DFT results

Task: estimate the r2SCAN+U result for Ni5O8 (R-3m) (300 K).
Answer: phonon frequency below which 50% of the heat is carried 98 cm-1 and phonon frequency below which 90% of the heat is carried 250 cm-1

Q: What does r2SCAN+U give for VSiF6 (R-3) (300 K)?
A: The phonon frequency below which 50% of the heat is carried is 69 cm-1 and the phonon frequency below which 90% of the heat is carried is 159 cm-1.

Task: estimate the r²SCAN result for V2C (Pbcn) (at 600 K).
Answer: phonon frequency below which 50% of the heat is carried 149 cm-1 and phonon frequency below which 90% of the heat is carried 253 cm-1

Task: estimate the r2SCAN+rVV10 result for Bi2GeSe4 (R3m) (at 300 K).
Answer: phonon frequency below which 50% of the heat is carried 39 cm-1 and phonon frequency below which 90% of the heat is carried 83 cm-1

Task: estimate the r2SCAN+U result for BiMn(BO3)2 (P-1) (300 K).
Answer: phonon frequency below which 50% of the heat is carried 60 cm-1 and phonon frequency below which 90% of the heat is carried 279 cm-1

Task: estimate the r²SCAN result for La3BO3N2 (Pnma) (300 K).
Answer: phonon frequency below which 50% of the heat is carried 59 cm-1 and phonon frequency below which 90% of the heat is carried 187 cm-1

Task: estimate the r²SCAN result for ThAgPO (P4/nmm) (600 K) (remark: These force constants put the top of the spectrum at 499 cm⁻¹, where frozen waves give 563, so the fit is doubtful).
Answer: phonon frequency below which 50% of the heat is carried 79 cm-1 and phonon frequency below which 90% of the heat is carried 345 cm-1

Task: estimate the r2SCAN+rVV10 result for fangite (Tl3AsS4) (300 K).
Answer: phonon frequency below which 50% of the heat is carried 17 cm-1 and phonon frequency below which 90% of the heat is carried 63 cm-1

Q: What does r²SCAN give for BaSrZn2O2Se2 (P3m1) (300 K)?
A: The phonon frequency below which 50% of the heat is carried is 55 cm-1 and the phonon frequency below which 90% of the heat is carried is 135 cm-1.

Q: What does r2SCAN+U give for Zn2Ni3O8 (P63mc) (300 K)?
A: The phonon frequency below which 50% of the heat is carried is 77 cm-1 and the phonon frequency below which 90% of the heat is carried is 247 cm-1.

Task: estimate the r²SCAN result for orthorhombic Gd2TiO5 (300 K).
Answer: phonon frequency below which 50% of the heat is carried 48 cm-1 and phonon frequency below which 90% of the heat is carried 142 cm-1

Task: estimate the r2SCAN+U result for manganese tetrafluoride (I41/a) (600 K).
Answer: phonon frequency below which 50% of the heat is carried 49 cm-1 and phonon frequency below which 90% of the heat is carried 162 cm-1